According to rev-vdW-DF2, N(CH₃)₃ adsorbate on Al/Cu-terminated θ-phase CuAl₂(101) (remark: this method missed its lab check on binding energies) has a Gibbs adsorption energy within the harmonic approximation at 200 °C and 10 Pa of 0.23 eV, a Gibbs adsorption energy within the harmonic approximation at 300 °C and 10 Pa of 0.47 eV and a Gibbs adsorption energy within the harmonic approximation at 400 °C and 10 Pa of 0.71 eV.
At the optB88-vdW//rev-vdW-DF2 level, AlH2(CH2CHCH2) adsorbed on Al-terminated Ni2Al3(10-11) (remark: the same calculation in rev-vdW-DF2 missed its lab check on binding energies) shows a Gibbs adsorption energy within the harmonic approximation at 200 °C and 10 Pa of -1.17 eV, a Gibbs adsorption energy within the harmonic approximation at 300 °C and 10 Pa of -0.87 eV and a Gibbs adsorption energy within the harmonic approximation at 400 °C and 10 Pa of -0.56 eV.
According to optB88-vdW//rev-vdW-DF2, ZrBr₃ on aluminum-terminated D0₂₃-structured ZrAl₃(110) (remark: the same calculation in rev-vdW-DF2 missed its lab check on binding energies) has a Gibbs adsorption energy within the harmonic approximation at 200 °C and 10 Pa of -1.63 eV, a Gibbs adsorption energy within the harmonic approximation at 300 °C and 10 Pa of -1.35 eV and a Gibbs adsorption energy within the harmonic approximation at 400 °C and 10 Pa of -1.07 eV.
According to RPBE//rev-vdW-DF2, Al(CH3CH(CH2)CH3)2Cl adsorbed on Al-terminated NiAl(100) (remark: the same calculation in rev-vdW-DF2 missed its lab check on binding energies) has a Gibbs adsorption energy within the harmonic approximation at 200 °C and 10 Pa of 0.67 eV, a Gibbs adsorption energy within the harmonic approximation at 300 °C and 10 Pa of 0.96 eV and a Gibbs adsorption energy within the harmonic approximation at 400 °C and 10 Pa of 1.26 eV.
At the RPBE//rev-vdW-DF2 level, CH₃CH₂CHCH₂ on the (100) surface of iridium (remark: the same calculation in rev-vdW-DF2 missed its lab check on binding energies) shows a Gibbs adsorption energy within the harmonic approximation at 200 °C and 10 Pa of 0.71 eV, a Gibbs adsorption energy within the harmonic approximation at 300 °C and 10 Pa of 0.98 eV and a Gibbs adsorption energy within the harmonic approximation at 400 °C and 10 Pa of 1.26 eV.